Computed values

Calculations on the O atom (of those within 4 Å) whose 1s level changes most at an O vacancy (charge +2) in amorphous InGaO_x (In/Ga = 1/5) with r2SCAN with a full core hole (remark: such values missed their lab check; a learned potential made the glass; some sites aren't minima in HSE06; most sites include a lasting rearrangement of the glass) yield a 4-site average of the K-edge NEXAFS centroid shift for O bonded to 2 In and 2 Ga, with respect to the same atom in the defect-free cell of -0.19 eV and a 6-site average of the K-edge NEXAFS centroid shift for O bonded to 1 In and 2 Ga, with respect to the same atom in the defect-free cell of -0.13 eV.
Calculations on the O atom (of those within 4 Å) whose 1s level changes most at an O vacancy (charge +2) in amorphous In-Ga-Zn-O (In:Ga:Zn = 1:3:2) with r2SCAN with half a core hole (remark: such values missed their lab check; a learned potential made the glass; some sites include a lasting rearrangement of the glass) yield a 33-site average of the O K-edge NEXAFS centroid shift with respect to the same atom in the defect-free cell of -0.16 eV, a shift in the center of gravity of the O K-edge absorption spectrum relative to the same atom in the defect-free structure, lowest value among 33 sites of -0.78 eV, an O K-edge XANES centroid shift vs. the same atom without the defect (max of 33 sites) of 0.47 eV and a SD (1σ) of the shift in O K-edge XANES centroid energy over 33 sites of 0.26 eV.